First-principles data

Crystal; System; Functional; Remark; Result
gas-phase reaction Ru(C2H5)Cp(CO)2 + SiH(NH2)3 → RuHCp(CO)2 + Si(NH2)3(CH2CH3); "second reactant: a molecular model of a hydride on nitride; surface modeled: silicon nitride"; transition-state theory with Eckart tunneling on PBE0-D3(BJ)//ωB97X-D3(BJ); "not checked against measurements; part of the path wasn't followed, so the barrier may be higher"; "base-10 logarithm of the limiting high-pressure rate constant k_∞ in cm³ molecule⁻¹ s⁻¹ at 100 °C -39.4; base-10 logarithm of the limiting high-pressure rate constant k_∞ in cm³ molecule⁻¹ s⁻¹ at 200 °C -34.4; base-10 logarithm of the limiting high-pressure rate constant k_∞ in cm³ molecule⁻¹ s⁻¹ at 300 °C -31.1; base-10 logarithm of the limiting high-pressure rate constant k_∞ in cm³ molecule⁻¹ s⁻¹ at 400 °C -28.8"
the gas-phase reaction Ru(C2H5)Cp(CO)2 + cyclo[OSiH2OSiH2OSiH2OSiH2] → Ru(OSiH2OSiH2OSiH2OSiH2CH2CH3)Cp(CO)2; "second reactant: a molecular model of a siloxane ring of four Si; surface modeled: silica"; transition-state theory with Eckart tunneling on PW6B95-D3(BJ)//ωB97X-D3(BJ); "not checked against measurements; part of the path wasn't followed, so the barrier may be higher"; "base-10 logarithm of the limiting high-pressure rate constant k_∞ in cm³ molecule⁻¹ s⁻¹ at 100 °C -48.6; base-10 logarithm of the limiting high-pressure rate constant k_∞ in cm³ molecule⁻¹ s⁻¹ at 200 °C -41.9; base-10 logarithm of the limiting high-pressure rate constant k_∞ in cm³ molecule⁻¹ s⁻¹ at 300 °C -37.4; base-10 logarithm of the limiting high-pressure rate constant k_∞ in cm³ molecule⁻¹ s⁻¹ at 400 °C -34.3"
gas-phase ligand-exchange reaction SiCl₄ + AlH(CH₃)₂ → SiHCl₃ + Al(CH₃)₂Cl; -; transition-state theory with Eckart tunneling on ωB97M-V//ωB97X-D3(BJ); "not checked against measurements; overstated, as the saddle lies below the reactants"; "base-10 logarithm of the limiting high-pressure rate constant k_∞ in cm³ molecule⁻¹ s⁻¹ at 100 °C -15.1; base-10 logarithm of the limiting high-pressure rate constant k_∞ in cm³ molecule⁻¹ s⁻¹ at 200 °C -15.1; base-10 logarithm of the limiting high-pressure rate constant k_∞ in cm³ molecule⁻¹ s⁻¹ at 300 °C -15.0; base-10 logarithm of the limiting high-pressure rate constant k_∞ in cm³ molecule⁻¹ s⁻¹ at 400 °C -14.9"
gas-phase ligand exchange Cu(Me-amd) + AlH3 → CuH + AlH2(Me-amd); Me-amd: N,N'-dimethylacetamidinate; transition-state theory with Eckart tunneling on PW6B95-D3(BJ)//ωB97X-D3(BJ); "not checked against measurements; in ωB97M-V at 300 °C it's limited by collisions, so only an upper bound; overstated, as the saddle lies below the reactants; the pair may be trapped as a complex"; "base-10 logarithm of the limiting high-pressure rate constant k_∞ in cm³ molecule⁻¹ s⁻¹ at 100 °C -9.4; base-10 logarithm of the limiting high-pressure rate constant k_∞ in cm³ molecule⁻¹ s⁻¹ at 200 °C -9.3; base-10 logarithm of the limiting high-pressure rate constant k_∞ in cm³ molecule⁻¹ s⁻¹ at 300 °C -9.3; base-10 logarithm of the limiting high-pressure rate constant k_∞ in cm³ molecule⁻¹ s⁻¹ at 400 °C -9.2"
gas-phase addition of HCl to RuOF₄ to form Ru(OH)ClF₄; -; transition-state theory with Eckart tunneling on PW6B95-D3(BJ)//ωB97X-D3(BJ); "not checked against measurements; spin-contaminated; needs a change of spin, so may be far slower; may be far slower at low pressure"; "log10 of the high-pressure rate constant k_∞ (cm³ molecule⁻¹ s⁻¹) on the triplet potential energy surface at T = 100 °C -28.7; log10 of the high-pressure rate constant k_∞ (cm³ molecule⁻¹ s⁻¹) on the triplet potential energy surface at T = 200 °C -25.2; log10 of the high-pressure rate constant k_∞ (cm³ molecule⁻¹ s⁻¹) on the triplet potential energy surface at T = 300 °C -22.8; log10 of the high-pressure rate constant k_∞ (cm³ molecule⁻¹ s⁻¹) on the triplet potential energy surface at T = 400 °C -21.2"
gas-phase protolysis Pt(CH3)2(cod) + HCOOH → Pt(HCOO)(CH3)(cod) + CH4; cod: 1,5-cyclooctadiene; transition-state theory with Eckart tunneling on PW6B95-D3(BJ)//ωB97X-D3(BJ); the same calculation in ωB97M-V missed its lab check on rates; "base-10 logarithm of the limiting high-pressure rate constant k_∞ in cm³ molecule⁻¹ s⁻¹ at 100 °C -25.5; base-10 logarithm of the limiting high-pressure rate constant k_∞ in cm³ molecule⁻¹ s⁻¹ at 200 °C -23.3; base-10 logarithm of the limiting high-pressure rate constant k_∞ in cm³ molecule⁻¹ s⁻¹ at 300 °C -21.8; base-10 logarithm of the limiting high-pressure rate constant k_∞ in cm³ molecule⁻¹ s⁻¹ at 400 °C -20.7"
gas-phase reaction SiCl(CH3)3 + Si(NH2)(OSiH3)3 → Si(CH3)3(NH2) + SiCl(OSiH3)3; "second reactant: a molecular model of an amino group on oxide; surface modeled: silicon oxynitride"; transition-state theory with Eckart tunneling on PBE0-D3(BJ)//ωB97X-D3(BJ); not checked against measurements; "base-10 logarithm of the limiting high-pressure rate constant k_∞ in cm³ molecule⁻¹ s⁻¹ at 100 °C -28.8; base-10 logarithm of the limiting high-pressure rate constant k_∞ in cm³ molecule⁻¹ s⁻¹ at 200 °C -26.4; base-10 logarithm of the limiting high-pressure rate constant k_∞ in cm³ molecule⁻¹ s⁻¹ at 300 °C -24.9; base-10 logarithm of the limiting high-pressure rate constant k_∞ in cm³ molecule⁻¹ s⁻¹ at 400 °C -23.8"
abstraction PtF₆(g) + CH₃(g) → PtF₅(g) + CH₃F(g); -; transition-state theory with Eckart tunneling on PBE0-D3(BJ)//ωB97X-D3(BJ); "not checked against measurements; spin-contaminated; part of the path wasn't followed, so the barrier may be higher; overstated, as the saddle lies below the reactants; the pair may be trapped as a complex; strong spin-orbit coupling is left out"; "base-10 logarithm of the limiting high-pressure rate constant k_∞ in cm³ molecule⁻¹ s⁻¹ at 100 °C -9.2; base-10 logarithm of the limiting high-pressure rate constant k_∞ in cm³ molecule⁻¹ s⁻¹ at 200 °C -9.2; base-10 logarithm of the limiting high-pressure rate constant k_∞ in cm³ molecule⁻¹ s⁻¹ at 300 °C -9.1; base-10 logarithm of the limiting high-pressure rate constant k_∞ in cm³ molecule⁻¹ s⁻¹ at 400 °C -9.1"
gas-phase addition of BH₃ to WOCl₄ to form WH(BH₂O)Cl₄; -; transition-state theory with Eckart tunneling on r2SCAN-D4//ωB97X-D3(BJ); "not checked against measurements; may be far slower at low pressure"; "base-10 logarithm of the limiting high-pressure rate constant k_∞ in cm³ molecule⁻¹ s⁻¹ at 100 °C -12.0; base-10 logarithm of the limiting high-pressure rate constant k_∞ in cm³ molecule⁻¹ s⁻¹ at 200 °C -12.2; base-10 logarithm of the limiting high-pressure rate constant k_∞ in cm³ molecule⁻¹ s⁻¹ at 300 °C -12.2; base-10 logarithm of the limiting high-pressure rate constant k_∞ in cm³ molecule⁻¹ s⁻¹ at 400 °C -12.3"
gas-phase conversion of WOF₄ to WO(SiH₃)F₃ via silylation by SiH₄ with release of HF; -; transition-state theory with Eckart tunneling on PW6B95-D3(BJ)//ωB97X-D3(BJ) (ωB97X-V for some structures); not checked against measurements; "base-10 logarithm of the limiting high-pressure rate constant k_∞ in cm³ molecule⁻¹ s⁻¹ at 100 °C -38.9; base-10 logarithm of the limiting high-pressure rate constant k_∞ in cm³ molecule⁻¹ s⁻¹ at 200 °C -33.4; base-10 logarithm of the limiting high-pressure rate constant k_∞ in cm³ molecule⁻¹ s⁻¹ at 300 °C -29.7; base-10 logarithm of the limiting high-pressure rate constant k_∞ in cm³ molecule⁻¹ s⁻¹ at 400 °C -27.0"
the gas-phase protolysis WCl6 + (CH3)2NNH2 → W(CH3N(CH3)NH)Cl5 + HCl; -; transition-state theory with Eckart tunneling on ωB97M-V//ωB97X-D3(BJ); this method missed its lab check on rates; "base-10 logarithm of the limiting high-pressure rate constant k_∞ in cm³ molecule⁻¹ s⁻¹ at 100 °C -24.0; base-10 logarithm of the limiting high-pressure rate constant k_∞ in cm³ molecule⁻¹ s⁻¹ at 200 °C -22.2; base-10 logarithm of the limiting high-pressure rate constant k_∞ in cm³ molecule⁻¹ s⁻¹ at 300 °C -21.0; base-10 logarithm of the limiting high-pressure rate constant k_∞ in cm³ molecule⁻¹ s⁻¹ at 400 °C -20.1"
vapor-phase conversion of MoCl₅ to Mo(CH₃N(CH₃)NH)Cl₄ by protonolysis with (CH₃)₂NNH₂ (byproduct HCl); -; transition-state theory with Eckart tunneling on ωB97M-V//ωB97X-D3(BJ); "this method missed its lab check on rates; overstated, as the saddle lies below the reactants"; "base-10 logarithm of the limiting high-pressure rate constant k_∞ in cm³ molecule⁻¹ s⁻¹ at 100 °C -10.0; base-10 logarithm of the limiting high-pressure rate constant k_∞ in cm³ molecule⁻¹ s⁻¹ at 200 °C -11.1; base-10 logarithm of the limiting high-pressure rate constant k_∞ in cm³ molecule⁻¹ s⁻¹ at 300 °C -11.9; base-10 logarithm of the limiting high-pressure rate constant k_∞ in cm³ molecule⁻¹ s⁻¹ at 400 °C -12.4"
gas-phase abstraction reaction of H atoms with NbCl₅ to give NbCl₄ and HCl; -; transition-state theory with Eckart tunneling on PBE0-D3(BJ)//ωB97X-D3(BJ); not checked against measurements; "base-10 logarithm of the limiting high-pressure rate constant k_∞ in cm³ molecule⁻¹ s⁻¹ at 100 °C -10.5; base-10 logarithm of the limiting high-pressure rate constant k_∞ in cm³ molecule⁻¹ s⁻¹ at 200 °C -10.4; base-10 logarithm of the limiting high-pressure rate constant k_∞ in cm³ molecule⁻¹ s⁻¹ at 300 °C -10.2; base-10 logarithm of the limiting high-pressure rate constant k_∞ in cm³ molecule⁻¹ s⁻¹ at 400 °C -10.1"
gas-phase proton-transfer reaction SiCl₄ + CH₃OH → SiCl₃OCH₃ + HCl; -; transition-state theory with Eckart tunneling on CCSD(T)//ωB97X-D3(BJ); the same calculation in ωB97M-V missed its lab check on rates; "base-10 logarithm of the limiting high-pressure rate constant k_∞ in cm³ molecule⁻¹ s⁻¹ at 100 °C -24.4; base-10 logarithm of the limiting high-pressure rate constant k_∞ in cm³ molecule⁻¹ s⁻¹ at 200 °C -22.2; base-10 logarithm of the limiting high-pressure rate constant k_∞ in cm³ molecule⁻¹ s⁻¹ at 300 °C -20.7; base-10 logarithm of the limiting high-pressure rate constant k_∞ in cm³ molecule⁻¹ s⁻¹ at 400 °C -19.7"
gas-phase conversion of NbCl₅ to Nb(SiH₃)Cl₄ via silylation by SiH₄ with release of HCl; -; transition-state theory with Eckart tunneling on PBE0-D3(BJ)//ωB97X-D3(BJ); not checked against measurements; "base-10 logarithm of the limiting high-pressure rate constant k_∞ in cm³ molecule⁻¹ s⁻¹ at 100 °C -28.0; base-10 logarithm of the limiting high-pressure rate constant k_∞ in cm³ molecule⁻¹ s⁻¹ at 200 °C -24.7; base-10 logarithm of the limiting high-pressure rate constant k_∞ in cm³ molecule⁻¹ s⁻¹ at 300 °C -22.6; base-10 logarithm of the limiting high-pressure rate constant k_∞ in cm³ molecule⁻¹ s⁻¹ at 400 °C -21.0"
gas-phase ligand-exchange reaction SiHCl₃ + Zn(C₂H₅)₂ → SiHCl₂CH₂CH₃ + Zn(C₂H₅)Cl; -; transition-state theory with Eckart tunneling on PBE0-D3(BJ)//ωB97X-D3(BJ); not checked against measurements; "base-10 logarithm of the limiting high-pressure rate constant k_∞ in cm³ molecule⁻¹ s⁻¹ at 100 °C -24.4; base-10 logarithm of the limiting high-pressure rate constant k_∞ in cm³ molecule⁻¹ s⁻¹ at 200 °C -22.6; base-10 logarithm of the limiting high-pressure rate constant k_∞ in cm³ molecule⁻¹ s⁻¹ at 300 °C -21.3; base-10 logarithm of the limiting high-pressure rate constant k_∞ in cm³ molecule⁻¹ s⁻¹ at 400 °C -20.4"
abstraction TaF₅(g) + SiCl₃(g) → TaF₄(g) + SiCl₃F(g); -; transition-state theory with Eckart tunneling on r2SCAN-D4//ωB97X-D3(BJ); "not checked against measurements; a lower saddle may exist; strong spin-orbit coupling is left out"; "base-10 logarithm of the limiting high-pressure rate constant k_∞ in cm³ molecule⁻¹ s⁻¹ at 100 °C -16.6; base-10 logarithm of the limiting high-pressure rate constant k_∞ in cm³ molecule⁻¹ s⁻¹ at 200 °C -16.3; base-10 logarithm of the limiting high-pressure rate constant k_∞ in cm³ molecule⁻¹ s⁻¹ at 300 °C -16.1; base-10 logarithm of the limiting high-pressure rate constant k_∞ in cm³ molecule⁻¹ s⁻¹ at 400 °C -15.9"
gas-phase reaction of Pt(CH₃)₂(CO) with NH₃ giving the oxidative-addition product PtH(CH₃)₂(NH₂)(CO); -; transition-state theory with Eckart tunneling on r2SCAN-D4//ωB97X-D3(BJ); "the same calculation in ωB97M-V missed its lab check on rates; may be far slower at low pressure"; "base-10 logarithm of the limiting high-pressure rate constant k_∞ in cm³ molecule⁻¹ s⁻¹ at 100 °C -25.3; base-10 logarithm of the limiting high-pressure rate constant k_∞ in cm³ molecule⁻¹ s⁻¹ at 200 °C -22.8; base-10 logarithm of the limiting high-pressure rate constant k_∞ in cm³ molecule⁻¹ s⁻¹ at 300 °C -21.1; base-10 logarithm of the limiting high-pressure rate constant k_∞ in cm³ molecule⁻¹ s⁻¹ at 400 °C -19.9"
gas-phase reaction Si(CH3)3(OCH3) + Si(OH)(OSiH3)3 → Si(OH)(CH3)3 + Si(OCH3)(OSiH3)3; "second reactant: a molecular model of a lone silanol; surface modeled: silica"; transition-state theory with Eckart tunneling on ωB97M-V//ωB97X-D3(BJ); "not checked against measurements; part of the path wasn't followed, so the barrier may be higher"; "base-10 logarithm of the limiting high-pressure rate constant k_∞ in cm³ molecule⁻¹ s⁻¹ at 100 °C -28.5; base-10 logarithm of the limiting high-pressure rate constant k_∞ in cm³ molecule⁻¹ s⁻¹ at 200 °C -26.4; base-10 logarithm of the limiting high-pressure rate constant k_∞ in cm³ molecule⁻¹ s⁻¹ at 300 °C -24.9; base-10 logarithm of the limiting high-pressure rate constant k_∞ in cm³ molecule⁻¹ s⁻¹ at 400 °C -23.9"
gas-phase ligand-exchange reaction Hf(CH₃O)₄ + Si₂H₆ → HfH(CH₃O)₃ + CH₃OSiH₂SiH₃; -; transition-state theory with Eckart tunneling on PW6B95-D3(BJ)//ωB97X-D3(BJ); not checked against measurements; "base-10 logarithm of the limiting high-pressure rate constant k_∞ in cm³ molecule⁻¹ s⁻¹ at 100 °C -20.1; base-10 logarithm of the limiting high-pressure rate constant k_∞ in cm³ molecule⁻¹ s⁻¹ at 200 °C -18.0; base-10 logarithm of the limiting high-pressure rate constant k_∞ in cm³ molecule⁻¹ s⁻¹ at 300 °C -17.1; base-10 logarithm of the limiting high-pressure rate constant k_∞ in cm³ molecule⁻¹ s⁻¹ at 400 °C -16.5"
gas-phase ligand-exchange reaction TiCl₄ + SiH(CH₃)₃ → TiHCl₃ + SiCl(CH₃)₃; -; transition-state theory with Eckart tunneling on PBE0-D3(BJ)//ωB97X-D3(BJ); not checked against measurements; "base-10 logarithm of the limiting high-pressure rate constant k_∞ in cm³ molecule⁻¹ s⁻¹ at 100 °C -26.8; base-10 logarithm of the limiting high-pressure rate constant k_∞ in cm³ molecule⁻¹ s⁻¹ at 200 °C -24.1; base-10 logarithm of the limiting high-pressure rate constant k_∞ in cm³ molecule⁻¹ s⁻¹ at 300 °C -22.4; base-10 logarithm of the limiting high-pressure rate constant k_∞ in cm³ molecule⁻¹ s⁻¹ at 400 °C -21.1"
the gas-phase oxidative addition RhCl(CO)2 + HI → RhHClI(CO)2; -; transition-state theory with Eckart tunneling on CCSD(T)//ωB97X-D3(BJ); "the same calculation in ωB97M-V missed its lab check on rates; in ωB97M-V at 300 °C it's limited by collisions, so only an upper bound; overstated, as the saddle lies below the reactants; may be far slower at low pressure; its basis overbinds saddles with such heavy atoms, so the barrier is probably too low"; "base-10 logarithm of the limiting high-pressure rate constant k_∞ in cm³ molecule⁻¹ s⁻¹ at 100 °C -9.6; base-10 logarithm of the limiting high-pressure rate constant k_∞ in cm³ molecule⁻¹ s⁻¹ at 200 °C -9.5; base-10 logarithm of the limiting high-pressure rate constant k_∞ in cm³ molecule⁻¹ s⁻¹ at 300 °C -9.5; base-10 logarithm of the limiting high-pressure rate constant k_∞ in cm³ molecule⁻¹ s⁻¹ at 400 °C -9.6"
gas-phase protolysis Pt(acac)2 + HI → Pt(acac)I + Hacac; Hacac: acetylacetone (enol), acac: acetylacetonate; transition-state theory with Eckart tunneling on ωB97M-V//ωB97X-D3(BJ); this method missed its lab check on rates; "base-10 logarithm of the limiting high-pressure rate constant k_∞ in cm³ molecule⁻¹ s⁻¹ at 100 °C -26.2; base-10 logarithm of the limiting high-pressure rate constant k_∞ in cm³ molecule⁻¹ s⁻¹ at 200 °C -23.4; base-10 logarithm of the limiting high-pressure rate constant k_∞ in cm³ molecule⁻¹ s⁻¹ at 300 °C -21.6; base-10 logarithm of the limiting high-pressure rate constant k_∞ in cm³ molecule⁻¹ s⁻¹ at 400 °C -20.4"
gas-phase reaction MoOF4 + Si(NH2)4 → MoO(NHSi(NH2)3)F3 + HF; "second reactant: a molecular model of an amino group; surface modeled: silicon nitride"; transition-state theory with Eckart tunneling on PW6B95-D3(BJ)//ωB97X-D3(BJ); "not checked against measurements; part of the path wasn't followed, so the barrier may be higher"; "base-10 logarithm of the limiting high-pressure rate constant k_∞ in cm³ molecule⁻¹ s⁻¹ at 100 °C -17.0; base-10 logarithm of the limiting high-pressure rate constant k_∞ in cm³ molecule⁻¹ s⁻¹ at 200 °C -16.4; base-10 logarithm of the limiting high-pressure rate constant k_∞ in cm³ molecule⁻¹ s⁻¹ at 300 °C -16.0; base-10 logarithm of the limiting high-pressure rate constant k_∞ in cm³ molecule⁻¹ s⁻¹ at 400 °C -15.7"
gas-phase reaction HCl + Si(OH)(OSiH3)3 → H2O + SiCl(OSiH3)3; "second reactant: a molecular model of a lone silanol; surface modeled: silica"; transition-state theory with Eckart tunneling on ωB97M-V//ωB97X-D3(BJ); not checked against measurements; "base-10 logarithm of the limiting high-pressure rate constant k_∞ in cm³ molecule⁻¹ s⁻¹ at 100 °C -26.7; base-10 logarithm of the limiting high-pressure rate constant k_∞ in cm³ molecule⁻¹ s⁻¹ at 200 °C -24.1; base-10 logarithm of the limiting high-pressure rate constant k_∞ in cm³ molecule⁻¹ s⁻¹ at 300 °C -22.4; base-10 logarithm of the limiting high-pressure rate constant k_∞ in cm³ molecule⁻¹ s⁻¹ at 400 °C -21.2"
gas-phase reaction NH3 + Si(CH3)(OSiH3)3 → CH4 + Si(NH2)(OSiH3)3; "second reactant: a molecular model of a methyl; surface modeled: a low-k organosilicate"; transition-state theory with Eckart tunneling on PW6B95-D3(BJ)//ωB97X-D3(BJ); not checked against measurements; "base-10 logarithm of the limiting high-pressure rate constant k_∞ in cm³ molecule⁻¹ s⁻¹ at 100 °C -42.2; base-10 logarithm of the limiting high-pressure rate constant k_∞ in cm³ molecule⁻¹ s⁻¹ at 200 °C -36.2; base-10 logarithm of the limiting high-pressure rate constant k_∞ in cm³ molecule⁻¹ s⁻¹ at 300 °C -32.2; base-10 logarithm of the limiting high-pressure rate constant k_∞ in cm³ molecule⁻¹ s⁻¹ at 400 °C -29.3"
gas-phase ligand-exchange reaction PtCl₂(CO)₂ + AlI₃ → PtClI(CO)₂ + AlClI₂; -; transition-state theory with Eckart tunneling on PBE0-D3(BJ)//ωB97X-D3(BJ); "not checked against measurements; overstated, as the saddle lies below the reactants"; "base-10 logarithm of the limiting high-pressure rate constant k_∞ in cm³ molecule⁻¹ s⁻¹ at 100 °C -9.8; base-10 logarithm of the limiting high-pressure rate constant k_∞ in cm³ molecule⁻¹ s⁻¹ at 200 °C -9.8; base-10 logarithm of the limiting high-pressure rate constant k_∞ in cm³ molecule⁻¹ s⁻¹ at 300 °C -10.1; base-10 logarithm of the limiting high-pressure rate constant k_∞ in cm³ molecule⁻¹ s⁻¹ at 400 °C -10.8"
gas-phase conversion of TaCl₅ to Ta(SiHCl₂)Cl₄ via silylation by SiH₂Cl₂ with release of HCl; -; transition-state theory with Eckart tunneling on r2SCAN-D4//ωB97X-D3(BJ); not checked against measurements; "base-10 logarithm of the limiting high-pressure rate constant k_∞ in cm³ molecule⁻¹ s⁻¹ at 100 °C -34.4; base-10 logarithm of the limiting high-pressure rate constant k_∞ in cm³ molecule⁻¹ s⁻¹ at 200 °C -30.1; base-10 logarithm of the limiting high-pressure rate constant k_∞ in cm³ molecule⁻¹ s⁻¹ at 300 °C -27.4; base-10 logarithm of the limiting high-pressure rate constant k_∞ in cm³ molecule⁻¹ s⁻¹ at 400 °C -25.4"
gas-phase insertion reaction of SiF₂ with SiHCl₃ giving SiHF₂SiCl₃; -; transition-state theory with Eckart tunneling on ωB97M-V//ωB97X-D3(BJ); "this method missed its lab check on rates; may be far slower at low pressure"; "base-10 logarithm of the limiting high-pressure rate constant k_∞ in cm³ molecule⁻¹ s⁻¹ at 100 °C -32.9; base-10 logarithm of the limiting high-pressure rate constant k_∞ in cm³ molecule⁻¹ s⁻¹ at 200 °C -29.0; base-10 logarithm of the limiting high-pressure rate constant k_∞ in cm³ molecule⁻¹ s⁻¹ at 300 °C -26.4; base-10 logarithm of the limiting high-pressure rate constant k_∞ in cm³ molecule⁻¹ s⁻¹ at 400 °C -24.6"
gas-phase ligand-exchange reaction ReF₆ + Si₂H₆ → ReHF₅ + SiH₃SiH₂F; -; transition-state theory with Eckart tunneling on PW6B95-D3(BJ)//ωB97X-D3(BJ); "not checked against measurements; strong spin-orbit coupling is left out"; "base-10 logarithm of the limiting high-pressure rate constant k_∞ in cm³ molecule⁻¹ s⁻¹ at 100 °C -23.9; base-10 logarithm of the limiting high-pressure rate constant k_∞ in cm³ molecule⁻¹ s⁻¹ at 200 °C -21.9; base-10 logarithm of the limiting high-pressure rate constant k_∞ in cm³ molecule⁻¹ s⁻¹ at 300 °C -20.5; base-10 logarithm of the limiting high-pressure rate constant k_∞ in cm³ molecule⁻¹ s⁻¹ at 400 °C -19.5"
the gas-phase reaction Si(OCH3)3(CH2CH2CH3) + Si(OH)3(Si(OH)3) → Si(OCH3)2(Si(OH)3)(CH2CH2CH3) + Si(OH)3(OCH3); "second reactant: a molecular model of an oxygen vacancy, which is an Si-Si bond; surface modeled: silica"; transition-state theory with Eckart tunneling on PBE0-D3(BJ)//ωB97X-D3(BJ); not checked against measurements; "base-10 logarithm of the limiting high-pressure rate constant k_∞ in cm³ molecule⁻¹ s⁻¹ at 100 °C -36.3; base-10 logarithm of the limiting high-pressure rate constant k_∞ in cm³ molecule⁻¹ s⁻¹ at 200 °C -32.5; base-10 logarithm of the limiting high-pressure rate constant k_∞ in cm³ molecule⁻¹ s⁻¹ at 300 °C -30.1; base-10 logarithm of the limiting high-pressure rate constant k_∞ in cm³ molecule⁻¹ s⁻¹ at 400 °C -28.3"
gas-phase reaction Al(CH3CH(CH3)O)(CH3)2 + Si(NH2)4 → Al(NHSi(NH2)3)(CH3CH(CH3)O)(CH3) + CH4; "second reactant: a molecular model of an amino group; surface modeled: silicon nitride"; transition-state theory with Eckart tunneling on PBE0-D3(BJ)//ωB97X-D3(BJ); not checked against measurements; "base-10 logarithm of the limiting high-pressure rate constant k_∞ in cm³ molecule⁻¹ s⁻¹ at 100 °C -16.4; base-10 logarithm of the limiting high-pressure rate constant k_∞ in cm³ molecule⁻¹ s⁻¹ at 200 °C -16.4; base-10 logarithm of the limiting high-pressure rate constant k_∞ in cm³ molecule⁻¹ s⁻¹ at 300 °C -16.4; base-10 logarithm of the limiting high-pressure rate constant k_∞ in cm³ molecule⁻¹ s⁻¹ at 400 °C -16.4"